Calculated properties

| Crystal | System | Method | Remark | ¹⁷O quadrupolar coupling constant C_Q [MHz] | EFG asymmetry parameter η |
|---|---|---|---|---|---|
| amorphous InGaZnO4 quenched at 3 K/ps | O atom (bonded to 3 In and 1 Ga; 3.98 Å from the defect) at an O vacancy (charge +2; the missing O was bonded to 3 In; nearest metals In at 1.9 Å, In at 2.3 Å, In at 2.3 Å, Ga at 3.0 Å and Ga at 3.5 Å) | DFT (r2SCAN) | such values missed their lab check; a learned potential made the glass; the sign means little, as η is near 1 | -1.88 | 0.97 |